Calculated properties

| formula | system | functional | distance from Al to Ge (the 4 nearest Ge) [Å] | stretching force constant between Al and Ge (the 4 nearest Ge) [eV/Å²] |
|---|---|---|---|---|
| Ge (germanium) | Al_Ge, charge -1 | DFT (r2SCAN) | 2.45 | 7.1 |